Relaxed structures from a DFT study of these cases:
- bis(cyclopentadienyl)ruthenium adsorbed on dried amorphous SiO2, with strained, exposed Si and 1.4 free OH per nm²
- the reaction RuCp2 → Ru(C5H5)* + C5H5* (opening one of the surface's Si-O bonds; RuCp2 = bis(cyclopentadienyl)ruthenium) on dried amorphous SiO2, with strained, exposed Si and 1.4 free OH per nm²
- the reaction O-H* + RuCp2 → O-Ru(C5H5)* + CpH (RuCp2 = bis(cyclopentadienyl)ruthenium) on dried amorphous SiO2, with strained, exposed Si and 1.4 free OH per nm²

They can include metastable forms and reference structures, such as a clean host or a free molecule. Learned potentials proposed many of the starting structures, and made any amorphous part.

A slab (C10H18O58RuSi29), relaxed in r2SCAN+rVV10 with the first 34 atoms held:
116
Lattice="12.0481 0 0 -0.1842 12.0409 0 0 0 30" pbc="T T F"
H 6.495 8.504 6
H 1.397 2.37 6.221
H 5.891 4.253 6.189
H 11.44 11.547 6.236
O 0.269 11.59 6.618
O 0.771 2.226 6.933
O 8.161 3.645 7.092
H 10.634 4.226 7.212
Si 6.606 3.958 7.436
Si 6.571 8.685 7.449
Si 0.771 0.764 7.654
O 7.192 10.182 7.744
H 2.94 4.14 7.884
Si 9.444 3.98 8.027
O 5.941 2.668 8.148
O 7.549 7.546 8.092
O 5.076 8.57 8.086
O 2.237 0.405 8.21
O 6.488 5.182 8.481
O 9.145 0.083 8.704
O 11.695 0.874 8.784
O 9.067 5.368 8.81
O 3.884 10.753 8.875
O 9.703 2.679 8.951
Si 7.654 6.183 8.968
Si 7.948 10.878 9
Si 3.326 0.06 9.346
Si 10.2 1.178 9.301
Si 4.285 9.267 9.312
O 8.806 9.659 9.647
O 2.968 8.441 9.835
O 6.863 11.426 10.101
O 5.329 9.28 10.562
O 2.308 11.819 10.685
Si 3.09 4.311 9.33
O 3.14 5.902 9.505
Si 5.372 2.486 9.63
O 4.467 1.156 9.661
O 4.438 3.733 10.013
O 1.877 3.611 10.134
O 6.684 2.547 10.55
O 7.336 6.402 10.54
Si 2.862 7.036 10.59
O 10.433 1.144 10.892
O 1.381 6.769 11.206
Si 9.078 9.462 11.262
O 11.784 3.381 11.437
Si 1.342 3.348 11.635
O 10.523 10.056 11.618
O 9.118 3.244 11.687
O 4.058 7.129 11.687
Si 7.09 11.573 11.724
Si 7.71 2.432 11.762
Si 10.539 2.452 11.842
O 8.962 7.937 11.79
O 8.135 0.882 11.915
Si 7.668 6.972 12.014
Si 5.005 8.436 11.968
Si 1.941 0.294 12.106
O 7.973 10.29 12.115
O 1.93 1.933 12.2
O 0.245 11.843 12.273
O 6.403 7.861 12.545
O 1.736 4.603 12.624
Si 1.125 6.123 12.674
O 5.875 11.753 12.797
Si 11.315 10.716 12.859
O 4.209 9.391 13.004
O 6.943 2.861 13.094
O 7.971 5.806 13.102
O 11.646 6.052 13.232
O 2.634 11.591 13.236
O 10.848 2.01 13.355
O 0.13 9.495 13.484
O 1.827 7.23 13.655
O 10.311 11.468 13.907
Si 3.391 10.381 14.003
Si 1.051 8.498 14.359
Si 10.287 0.961 14.454
Si 5.885 11.846 14.466
Si 7.461 2.407 14.563
O 8.749 1.429 14.695
Si 8.198 5.461 14.689
Si 11.308 6.229 14.836
O 2.304 9.456 14.848
O 4.461 11.177 14.941
O 6.253 1.367 15.016
O 9.719 5.986 15.037
O 7.089 10.934 15.016
H 1.196 1.776 15.123
O 7.91 3.893 15.138
O -0.062 7.685 15.292
H 7.181 7.261 15.532
O 7.15 6.297 15.599
O -0.052 5.056 15.729
C 0.636 1.098 15.751
C 11.235 1.239 16.04
H 0.868 5.162 15.979
H 1.927 11.657 16.349
H 10.923 2.241 16.358
C 0.913 12.031 16.381
Ru 7.626 9.914 16.538
C 10.941 0.125 16.974
C -0.166 11.422 17.126
H 9.779 11.972 17.392
H 8.71 7.383 17.477
H 6.044 7.725 17.481
H -0.073 10.513 17.706
C 8.19 8.265 17.818
C 6.772 8.454 17.802
C 8.791 9.462 18.283
H 9.851 9.65 18.35
C 6.492 9.78 18.274
H 5.516 10.229 18.378
C 7.753 10.404 18.567
H 7.891 11.416 18.918

A slab (C5H12O58RuSi29), relaxed in r2SCAN+rVV10 with the first 34 atoms held:
105
Lattice="12.0481 0 0 -0.1842 12.0409 0 0 0 30" pbc="T T F"
H 6.495 8.504 6
H 1.397 2.37 6.221
H 5.891 4.253 6.189
H 11.44 11.547 6.236
O 0.269 11.59 6.618
O 0.771 2.226 6.933
O 8.161 3.645 7.092
H 10.634 4.226 7.212
Si 6.606 3.958 7.436
Si 6.571 8.685 7.449
Si 0.771 0.764 7.654
O 7.192 10.182 7.744
H 2.94 4.14 7.884
Si 9.444 3.98 8.027
O 5.941 2.668 8.148
O 7.549 7.546 8.092
O 5.076 8.57 8.086
O 2.237 0.405 8.21
O 6.488 5.182 8.481
O 9.145 0.083 8.704
O 11.695 0.874 8.784
O 9.067 5.368 8.81
O 3.884 10.753 8.875
O 9.703 2.679 8.951
Si 7.654 6.183 8.968
Si 7.948 10.878 9
Si 3.326 0.06 9.346
Si 10.2 1.178 9.301
Si 4.285 9.267 9.312
O 8.806 9.659 9.647
O 2.968 8.441 9.835
O 6.863 11.426 10.101
O 5.329 9.28 10.562
O 2.308 11.819 10.685
Si 2.98 4.289 9.352
O 3.072 5.88 9.524
Si 5.341 2.503 9.634
O 4.484 1.14 9.652
O 4.335 3.694 10.009
O 1.743 3.618 10.183
O 6.596 2.631 10.643
O 7.397 6.398 10.555
Si 2.858 7.04 10.599
O 10.451 1.072 10.87
O 1.393 6.805 11.25
Si 9.109 9.524 11.276
O 9.163 3.24 11.55
Si 1.363 3.319 11.744
O 4.091 7.119 11.668
O 10.523 10.167 11.723
Si 7.065 11.617 11.684
Si 7.727 2.515 11.765
O 9.013 7.995 11.785
O 8.106 0.935 11.885
Si 10.453 2.294 11.924
O 11.807 3.152 11.862
Si 7.743 7 12.019
Si 5.05 8.416 11.953
O 7.951 10.334 12.085
Si 2.023 0.292 12.16
O 2.094 1.936 12.229
O 6.452 7.86 12.523
O 0.306 11.917 12.492
O 1.787 4.639 12.628
O 5.783 11.91 12.643
Si 1.189 6.174 12.735
O 4.312 9.383 13.01
Si 11.329 10.763 13.008
O 7.189 2.983 13.188
O 8.081 5.898 13.157
O 10.218 1.589 13.337
O 11.728 6.122 13.313
O 2.817 11.637 13.258
O 1.935 7.321 13.648
O 0.218 9.568 13.565
Si 3.599 10.427 14.021
O 10.241 11.325 14.136
Si 9.317 0.521 14.218
Si 6.252 0.068 14.277
H 3.532 2.92 14.266
H 3.833 5.611 14.285
O 7.683 11.698 14.326
Si 1.185 8.57 14.412
Si 7.512 2.653 14.749
Si 8.286 5.681 14.777
Si 11.445 6.292 14.939
O 2.465 9.548 14.867
O 4.842 11.164 14.867
O 6.237 1.568 14.976
C 3.61 3.544 15.143
O 9.829 6.114 15.12
O 8.795 1.744 15.225
C 3.752 4.971 15.151
O 7.822 4.17 15.279
O 0.085 7.768 15.353
O 7.277 6.638 15.612
H 7.433 7.583 15.573
O 0.163 5.15 15.758
Ru 1.942 4.458 16.07
C 3.547 3.096 16.495
C 3.756 5.401 16.519
H 3.399 2.076 16.813
H 3.833 6.421 16.863
C 3.627 4.236 17.344
H 3.555 4.229 18.421

A slab (H8O58Si29), relaxed in r2SCAN+rVV10 with the first 34 atoms held:
95
Lattice="12.0481 0 0 -0.1842 12.0409 0 0 0 30" pbc="T T F"
H 6.495 8.504 6
H 1.397 2.37 6.221
H 5.891 4.253 6.189
H 11.44 11.547 6.235
O 0.269 11.591 6.618
O 0.771 2.226 6.933
O 8.161 3.645 7.092
H 10.633 4.226 7.212
Si 6.606 3.958 7.436
Si 6.571 8.685 7.449
Si 0.771 0.764 7.654
O 7.192 10.182 7.744
H 2.94 4.14 7.884
Si 9.444 3.98 8.027
O 5.941 2.668 8.148
O 7.549 7.546 8.092
O 5.076 8.57 8.086
O 2.237 0.405 8.21
O 6.488 5.182 8.481
O 9.145 0.083 8.704
O 11.695 0.874 8.784
O 9.067 5.368 8.81
O 3.884 10.753 8.875
O 9.703 2.679 8.951
Si 7.654 6.183 8.968
Si 7.948 10.878 9.001
Si 3.326 0.06 9.346
Si 10.2 1.178 9.301
Si 4.285 9.267 9.312
O 8.806 9.659 9.647
O 2.968 8.441 9.835
O 6.863 11.426 10.101
O 5.329 9.28 10.562
O 2.308 11.819 10.685
Si 3.06 4.285 9.359
O 3.141 5.879 9.517
O 4.478 1.136 9.641
Si 5.376 2.46 9.633
O 4.424 3.692 10.027
O 1.833 3.621 10.201
O 7.364 6.403 10.545
O 6.688 2.392 10.582
Si 2.869 7.03 10.591
O 10.391 1.057 10.875
O 1.4 6.756 11.222
Si 9.114 9.492 11.258
O 9.151 3.201 11.591
O 10.555 10.103 11.625
O 11.814 3.173 11.739
Si 1.381 3.317 11.739
O 4.087 7.116 11.669
Si 7.048 11.571 11.705
Si 7.724 2.481 11.791
O 8.999 7.968 11.775
Si 10.489 2.291 11.925
Si 7.704 7.007 12.006
Si 5.025 8.423 11.957
O 7.966 10.311 12.077
Si 1.991 0.281 12.152
O 8.146 0.879 12.159
O 2.058 1.92 12.239
O 0.27 11.893 12.433
O 6.437 7.889 12.521
O 5.737 11.873 12.606
O 1.752 4.62 12.668
Si 1.159 6.156 12.718
Si 11.271 10.755 12.936
O 4.255 9.376 12.999
O 7.008 3.072 13.075
O 8.014 5.886 13.126
O 11.683 6.094 13.28
O 2.756 11.614 13.257
O 10.351 1.613 13.351
O 1.863 7.321 13.629
O 0.131 9.579 13.585
O 10.067 11.313 13.916
Si 9.167 0.55 13.965
Si 3.533 10.406 14.02
Si 6.174 0.043 14.265
Si 1.112 8.567 14.394
O 7.576 11.657 14.375
Si 7.333 2.697 14.632
Si 8.181 5.684 14.745
O 6.099 1.587 14.87
O 8.654 1.815 14.939
Si 11.353 6.296 14.888
O 2.394 9.529 14.855
O 4.769 11.145 14.855
O 9.749 6.061 15.072
O 7.653 4.191 15.224
O 0.01 7.736 15.321
O 7.224 6.681 15.582
H 7.431 7.617 15.589
H 11.765 4.317 15.844
O 0.091 5.198 15.784

A slab (C5H12O58RuSi29), relaxed in r2SCAN+rVV10 with the first 34 atoms held:
105
Lattice="12.0481 0 0 -0.1842 12.0409 0 0 0 30" pbc="T T F"
H 6.495 8.504 6
H 1.397 2.37 6.221
H 5.891 4.253 6.189
H 11.44 11.547 6.235
O 0.269 11.591 6.618
O 0.771 2.226 6.933
O 8.161 3.645 7.092
H 10.633 4.226 7.212
Si 6.606 3.958 7.436
Si 6.571 8.685 7.449
Si 0.771 0.764 7.654
O 7.192 10.182 7.744
H 2.94 4.14 7.884
Si 9.444 3.98 8.027
O 5.941 2.668 8.148
O 7.549 7.546 8.092
O 5.076 8.57 8.086
O 2.237 0.405 8.21
O 6.488 5.182 8.481
O 9.145 0.083 8.704
O 11.695 0.874 8.784
O 9.067 5.368 8.81
O 3.884 10.753 8.875
O 9.703 2.679 8.951
Si 7.654 6.183 8.968
Si 7.948 10.878 9.001
Si 3.326 0.06 9.346
Si 10.2 1.178 9.301
Si 4.285 9.267 9.312
O 8.806 9.659 9.647
O 2.968 8.441 9.835
O 6.863 11.426 10.101
O 5.329 9.28 10.562
O 2.308 11.819 10.685
Si 3.062 4.284 9.358
O 3.148 5.878 9.512
O 4.478 1.135 9.642
Si 5.377 2.46 9.633
O 4.424 3.691 10.029
O 1.833 3.623 10.201
O 7.369 6.401 10.545
O 6.687 2.393 10.583
Si 2.87 7.028 10.585
O 10.393 1.058 10.875
O 1.395 6.751 11.202
Si 9.11 9.488 11.259
O 9.151 3.202 11.588
O 10.551 10.106 11.622
O 11.815 3.174 11.742
Si 1.381 3.317 11.737
O 4.08 7.115 11.67
Si 7.047 11.57 11.705
Si 7.725 2.48 11.791
O 9.001 7.966 11.773
Si 10.488 2.293 11.924
Si 7.71 6.999 12.013
Si 5.029 8.416 11.955
O 7.963 10.309 12.077
Si 1.989 0.281 12.151
O 8.147 0.877 12.156
O 2.061 1.921 12.24
O 0.268 11.897 12.431
O 6.436 7.877 12.515
O 5.735 11.875 12.607
O 1.752 4.624 12.665
Si 1.148 6.157 12.696
Si 11.266 10.76 12.93
O 4.258 9.371 12.999
O 7.01 3.064 13.078
O 8.027 5.87 13.121
O 11.677 6.102 13.262
O 2.751 11.608 13.257
O 10.348 1.617 13.351
O 1.858 7.326 13.606
O 0.131 9.585 13.579
O 10.069 11.317 13.917
Si 9.168 0.55 13.966
Si 3.536 10.402 14.015
Si 6.176 0.043 14.266
Si 1.105 8.569 14.38
O 7.576 11.66 14.372
Si 7.342 2.698 14.636
Si 8.183 5.7 14.75
O 6.101 1.588 14.879
O 8.659 1.81 14.948
Si 11.357 6.285 14.877
O 2.394 9.52 14.854
O 4.765 11.148 14.856
O 9.773 6.001 15.079
O 7.652 4.187 15.232
O 0.017 7.729 15.312
H 3.096 6.438 15.402
O 7.308 6.788 15.519
O 0.144 5.197 15.748
H 11.814 4.318 15.822
H 4.52 4.347 16.344
C 3.63 6.411 16.338
Ru 5.667 6.92 16.516
C 4.403 5.305 16.829
H 3.301 8.462 17.164
C 3.73 7.479 17.28
C 4.998 5.711 18.072
C 4.575 7.055 18.341
H 5.659 5.118 18.686
H 4.889 7.659 19.178

A slab (C5H12O58RuSi29), relaxed in r2SCAN+rVV10 with the first 34 atoms held:
105
Lattice="12.0481 0 0 -0.1842 12.0409 0 0 0 30" pbc="T T F"
H 6.495 8.504 6
H 1.397 2.37 6.221
H 5.891 4.253 6.189
H 11.44 11.547 6.236
O 0.269 11.59 6.618
O 0.771 2.226 6.933
O 8.161 3.645 7.092
H 10.634 4.226 7.212
Si 6.606 3.958 7.436
Si 6.571 8.685 7.449
Si 0.771 0.764 7.654
O 7.192 10.182 7.744
H 2.94 4.14 7.884
Si 9.444 3.98 8.027
O 5.941 2.668 8.148
O 7.549 7.546 8.092
O 5.076 8.57 8.086
O 2.237 0.405 8.21
O 6.488 5.182 8.481
O 9.145 0.083 8.704
O 11.695 0.874 8.784
O 9.067 5.368 8.81
O 3.884 10.753 8.875
O 9.703 2.679 8.951
Si 7.654 6.183 8.968
Si 7.948 10.878 9.001
Si 3.326 0.06 9.347
Si 10.2 1.178 9.301
Si 4.285 9.267 9.312
O 8.806 9.659 9.647
O 2.968 8.441 9.835
O 6.863 11.426 10.101
O 5.329 9.28 10.562
O 2.308 11.819 10.685
Si 2.949 4.278 9.356
O 3.016 5.874 9.498
Si 5.338 2.513 9.644
O 4.483 1.145 9.651
O 4.314 3.698 10
O 1.718 3.619 10.217
O 7.385 6.421 10.543
Si 2.869 7.029 10.588
O 6.556 2.655 10.704
O 10.398 1.063 10.88
O 1.426 6.798 11.296
Si 9.167 9.531 11.253
O 9.104 3.216 11.645
O 4.139 7.068 11.61
O 9.056 8 11.743
O 10.593 10.145 11.695
Si 7.073 11.58 11.681
Si 1.333 3.289 11.774
Si 7.646 2.523 11.88
O 11.773 3.1 11.913
Si 5.051 8.389 11.931
O 8.016 0.937 11.965
Si 10.396 2.255 11.972
Si 7.76 7.051 11.98
O 8.034 10.351 12.061
Si 2.045 0.272 12.175
O 2.086 1.915 12.246
O 6.474 7.897 12.507
O 0.334 11.887 12.526
O 5.775 11.707 12.638
O 1.75 4.599 12.686
Si 1.227 6.155 12.773
O 4.224 9.299 12.966
Si 11.363 10.718 13.012
O 8.135 5.948 13.097
O 7.105 2.966 13.315
O 2.849 11.609 13.262
O 10.168 1.521 13.377
O 11.767 6.147 13.376
O 0.253 9.501 13.543
O 1.987 7.271 13.708
Si 3.608 10.368 14.006
O 10.272 11.255 14.143
Si 9.295 0.412 14.249
O 7.71 11.521 14.324
Si 6.096 11.905 14.259
Si 1.244 8.558 14.42
Si 8.413 5.727 14.679
O 6.21 1.336 14.92
Si 7.439 2.545 14.887
O 2.48 9.538 14.894
O 4.872 10.982 14.875
Si 11.435 6.427 14.964
O 8.408 4.1 15.099
O 9.82 6.44 15.078
O 8.733 1.573 15.303
O 0.182 7.794 15.428
O 7.193 6.163 15.64
H 4.437 2.722 15.89
H 11.581 4.412 15.902
O -0.004 5.253 15.909
Ru 6.742 4.378 16.339
C 4.97 3.219 16.683
H 4.041 5.263 16.728
C 4.755 4.565 17.134
H 6.378 1.625 17.387
C 6.016 2.635 17.469
C 5.704 4.82 18.152
C 6.511 3.641 18.339
H 5.883 5.777 18.62
H 7.334 3.539 19.029

A slab (C10H18O58RuSi29), relaxed in r2SCAN+rVV10 with the first 34 atoms held:
116
Lattice="12.0481 0 0 -0.1842 12.0409 0 0 0 30" pbc="T T F"
H 6.495 8.504 6
H 1.397 2.37 6.221
H 5.891 4.253 6.189
H 11.44 11.547 6.236
O 0.269 11.59 6.618
O 0.771 2.226 6.933
O 8.161 3.645 7.092
H 10.634 4.226 7.212
Si 6.606 3.958 7.436
Si 6.571 8.685 7.449
Si 0.771 0.764 7.654
O 7.192 10.182 7.744
H 2.94 4.14 7.884
Si 9.444 3.98 8.027
O 5.941 2.668 8.148
O 7.549 7.546 8.092
O 5.076 8.57 8.086
O 2.237 0.405 8.21
O 6.488 5.182 8.481
O 9.145 0.083 8.704
O 11.695 0.874 8.784
O 9.067 5.368 8.81
O 3.884 10.753 8.875
O 9.703 2.679 8.951
Si 7.654 6.183 8.968
Si 7.948 10.878 9
Si 3.326 0.06 9.346
Si 10.2 1.178 9.301
Si 4.285 9.267 9.312
O 8.806 9.659 9.647
O 2.968 8.441 9.835
O 6.863 11.426 10.101
O 5.329 9.28 10.562
O 2.308 11.819 10.685
Si 2.974 4.293 9.355
O 3.064 5.886 9.52
Si 5.34 2.509 9.636
O 4.484 1.143 9.654
O 4.331 3.699 10.006
O 1.742 3.634 10.204
O 7.393 6.405 10.551
Si 2.857 7.04 10.603
O 6.588 2.658 10.655
O 10.468 1.08 10.869
O 1.4 6.788 11.273
Si 9.117 9.525 11.276
O 9.17 3.247 11.555
O 4.092 7.121 11.665
O 10.534 10.161 11.728
Si 7.078 11.622 11.68
O 8.116 0.941 11.843
Si 7.733 2.518 11.764
Si 1.375 3.323 11.767
O 9.017 7.994 11.783
Si 10.458 2.296 11.927
O 11.816 3.154 11.894
Si 7.735 7.014 12.013
Si 5.047 8.419 11.952
O 7.965 10.341 12.081
Si 2.038 0.295 12.163
O 2.102 1.934 12.233
O 6.45 7.873 12.517
O 0.323 11.91 12.499
O 1.8 4.629 12.669
O 5.805 11.918 12.651
Si 1.227 6.167 12.769
O 4.314 9.39 13.009
Si 11.35 10.754 13.009
O 8.046 5.895 13.142
O 7.214 2.949 13.208
O 10.208 1.582 13.336
O 2.837 11.647 13.259
O 11.782 6.092 13.4
O 0.235 9.554 13.565
O 1.96 7.34 13.65
Si 3.625 10.442 14.023
H 5.569 4.901 14.063
Si 9.352 0.499 14.239
O 10.284 11.319 14.153
Si 6.289 0.061 14.283
O 7.72 11.692 14.307
Si 1.226 8.588 14.414
H 4.076 2.762 14.715
C 4.72 4.903 14.73
Si 7.579 2.63 14.765
Si 8.275 5.712 14.758
O 2.49 9.568 14.877
O 4.87 11.169 14.869
O 6.3 1.548 15.006
C 3.909 3.774 15.048
Si 11.396 6.387 14.974
O 9.781 6.27 15.065
O 8.009 4.142 15.237
O 8.849 1.705 15.275
H 4.52 7.065 15.288
C 4.155 6.052 15.368
O 0.146 7.782 15.388
O 7.283 6.639 15.624
C 2.835 4.225 15.868
O -0.062 5.265 15.992
H 6.521 6.181 16.028
H 11.422 4.502 16.134
C 2.986 5.631 16.069
H 2.044 3.615 16.274
H 2.323 6.256 16.646
Ru 4.692 4.607 16.922
H 7.573 4.645 17.635
H 6.289 2.269 17.738
C 6.589 4.473 18.038
C 5.916 3.216 18.097
C 5.748 5.458 18.641
C 4.66 3.423 18.743
H 5.984 6.504 18.758
H 3.915 2.666 18.938
C 4.556 4.807 19.08
H 3.72 5.278 19.573
